First-principles data

compound; space group; method; formation energy from the elements [eV per atom]
Ti5NbIn6; #71; r2SCAN; -0.24
KPuS2; #166; r²SCAN+rVV10; -1.97
Na2AgP4O12; #15; r2SCAN; -2.13
TlAgMnCl4; P21/m; r²SCAN+U+rVV10; -1.16
FeRh4Al3; #123; r2SCAN; -0.94
Li2PrIrH8; #164; r2SCAN; -0.55
Mn2Fe2Ni2GaAl; P-4m2; r2SCAN; -0.21
RbCuI2Cl6; #2; r²SCAN+rVV10; -0.78
NiAl2S4; Imma; r2SCAN; -1.00
Sc5MgAu6; #71; r2SCAN; -0.83
ZrGa3Al2; #65; r2SCAN; -0.24
CaEu3V4O12; Pm; r²SCAN+U; -3.01
CoNbTe5; #63; r²SCAN+rVV10; -0.31
La4As2N2Se; C2/m; r²SCAN+rVV10; -1.71
C19H19NO; Cc; r²SCAN+rVV10; -0.07
LaY3Pt8; #156; r2SCAN; -1.10
MnH2Cl2; #12; r²SCAN+U+rVV10; -0.97
MgNi6Al8; #148; r2SCAN; -0.56
Sc2RhGa; #123; r2SCAN; -0.85
CsNp2Se6; #12; r²SCAN+rVV10; -1.40
CuSc6S5; #12; r2SCAN; -1.80
C7H10B2O5; #2; r²SCAN+rVV10; -0.69
SrBi3Ru4O14; #5; r2SCAN; -1.43
Na4Dy3ErSe8; #166; r²SCAN+rVV10; -1.99